Q: What does SOGGA give for the (110) surface of HfRuFeGa [F-43m] (4.3 Å thick layer) (remark: doubtful: it includes the strain energy of another functional's geometry)?
A: The surface energy γ is 2.23 J/m2.

Task: estimate the r²SCAN result for the (10-10) surface of Y₂ZrZn₃ [P-3m1] (16.8 Å thick layer).
Answer: surface energy γ 1.35 J/m2

Q: What does vdW-DF3-opt2 give for the (101) surface of Pt₅Zn [P4/mmm] (10.7 Å thick layer) (remark: doubtful: it includes the strain energy of another functional's geometry)?
A: The surface energy γ is 2.03 J/m2.

Q: What does HSE give for the (100) surface of Ca2GeP2 [Cmc21] (5.7 Å film) (remark: doubtful: it includes the strain energy of another functional's geometry)?
A: The surface energy γ is 0.79 J/m2.

Q: What does GGA-PBEsol give for the (100) surface of BaZnIn₃ [I4mm] (4.7 Å thick layer)?
A: The surface energy γ is 0.72 J/m2.

Q: What does HSE give for the (010) surface of Y₆PSe₃S₂ [C2/m] (11.8 Å thick layer) (remark: doubtful: it includes the strain energy of another functional's geometry)?
A: The surface energy γ is 0.97 J/m2.

Q: What does SevenNet-0+D3(BJ) (machine-learned potential) give for the (11-20) surface of ordered In₀.₅Al₀.₅As₀.₅Sb₀.₅ [R3m] (6.5 Å thick layer)?
A: The surface energy γ is 0.58 J/m2.

Task: estimate the HSE result for the (100) surface of HfMoN₂ [Pnma] (10.9 Å thick layer) (remark: doubtful: it includes the strain energy of another functional's geometry).
Answer: surface energy γ 3.34 J/m2